- formation of [MoO2(H2PO4)(OH)(H2O)2] from [MoO2(OH)2(H2O)] and H3PO4 in aqueous solution, ligand, in any protonation state: phosphate: ωB97M-V/C-PCM//B3LYP-D4 with no outer waters (remark: not checked against measurements, and ωB97M-V/SMD's mean absolute error on binding constants is 8.1 log units) log10 of the equilibrium constant at 25 °C 1.7
- aqueous equilibrium [TiO(H2O)5]²⁺ + NO3⁻ + H⁺ ⇌ [Ti(NO3)(OH)(H2O)4]²⁺ + H2O, ligand, in any protonation state: nitrate: ωB97M-V/SMD//B3LYP-D4 with no outer waters and a literature proton hydration energy (remark: not checked against measurements, and ωB97M-V/SMD's mean absolute error on binding constants is 8.1 log units) log10 of the equilibrium constant at 25 °C -8.9, standard Gibbs energy of reaction at 25 °C 50.6 kJ/mol
- the aqueous equilibrium [Ge(OH)5]⁻ + C2H5NO2 ⇌ [Ge(C2H4NO2)(OH)4]⁻ + H2O, ligand, in any protonation state: glycinate: ωB97M-V/SMD//B3LYP-D4 with 12 explicit outer waters (remark: not checked against measurements, and ωB97M-V/SMD's mean absolute error on binding constants is 1.8 log units) log10 of the equilibrium constant at 25 °C 5.3, standard Gibbs energy of reaction at 25 °C -30.0 kJ/mol
- ligand exchange [Hf(OH)4(H2O)2] + HCO3⁻ + H⁺ → [Hf(CO3)(OH)2(H2O)3] + H2O in water, ligand, in any protonation state: carbonate: PBE0-D3(BJ)/SMD//B3LYP-D4 with 12 explicit outer waters (remark: not checked against measurements, and ωB97M-V/SMD's mean absolute error on binding constants is 1.8 log units) log10 of the equilibrium constant at 25 °C 9.2
- substitution step from [WO2F(OH)2(H2O)]⁻ to [WO2F2(OH)(H2O)]⁻ in water (HF consumed, H2O released): ωB97M-V/C-PCM//B3LYP-D4 with no outer waters (remark: not checked against measurements, and ωB97M-V/SMD's mean absolute error on binding constants is 8.1 log units) log10 of the equilibrium constant at 25 °C 8.2
- substitution step from [SiO(OH)3]⁻ to [Si(C4H4O6)(OH)3]⁻ in water (C4H6O6 consumed, H2O released), ligand, in any protonation state: L-tartrate: PBE0-D3(BJ)/SMD//B3LYP-D4 with no outer waters (remark: not checked against measurements, and ωB97M-V/SMD's mean absolute error on binding constants is 8.1 log units) log10 of the equilibrium constant at 25 °C 10.7
- formation of [SbF(OH)2(H2O)] from [Sb(OH)3] and HF in aqueous solution: LC-ωPBE-D3(BJ)/SMD//B3LYP-D4 with no outer waters (remark: not checked against measurements, and ωB97M-V/SMD's mean absolute error on binding constants is 8.1 log units) log10 of the equilibrium constant at 25 °C 5.2
- the aqueous equilibrium [NbO(OH)4(H2O)]⁻ + C6H6O2 ⇌ [NbO(C6H4O2)(OH)2(H2O)]⁻ + 2 H2O, ligand, in any protonation state: catecholate: DLPNO-CCSD(T)/CBS//B3LYP-D4 plus ωB97M-V/SMD solvation with no outer waters (remark: not checked against measurements, and ωB97M-V/SMD's mean absolute error on binding constants is 8.1 log units) log10 of the equilibrium constant at 25 °C 11.5
- solution-phase reaction H2O2 + [Ge(HO2)(OH)5]²⁻ → H2O + [Ge(HO2)2(OH)4]²⁻ (solvent: water), ligand, in any protonation state: peroxide: ωB97M-V/SMD//B3LYP-D4 with 12 explicit outer waters plus a DLPNO-CCSD(T) correction found without them (remark: not checked against measurements, and ωB97M-V/SMD's mean absolute error on binding constants is 1.8 log units) log10 of the equilibrium constant at 25 °C 2.9
- aqueous equilibrium [B(OH)4]⁻ + C4H6O6 ⇌ [B(C4H4O6)(OH)2]⁻ + 2 H2O, ligand, in any protonation state: L-tartrate: ωB97M-V/SMD//B3LYP-D4 with 12 explicit outer waters (remark: not checked against measurements, and ωB97M-V/SMD's mean absolute error on binding constants is 1.8 log units) log10 of the equilibrium constant at 25 °C 7.7, standard Gibbs energy of reaction at 25 °C -43.9 kJ/mol
- ligand substitution in aqueous medium ([Hf(OH)4(H2O)2] + C6H8O7 ⇄ [Hf(C6H5O7)(OH)(H2O)3] + 2 H2O), ligand, in any protonation state: citrate: LC-ωPBE-D3(BJ)/SMD//B3LYP-D4 with no outer waters (remark: not checked against measurements, and ωB97M-V/SMD's mean absolute error on binding constants is 8.1 log units) log10 of the equilibrium constant at 25 °C 14.6
- the aqueous equilibrium [SiF4(OH)2]²⁻ + HF ⇌ [SiF5(OH)]²⁻ + H2O: r2SCAN-D4/SMD//B3LYP-D4 with 12 explicit outer waters (remark: not checked against measurements, and ωB97M-V/SMD's mean absolute error on binding constants is 1.8 log units) log10 of the equilibrium constant at 25 °C 7.8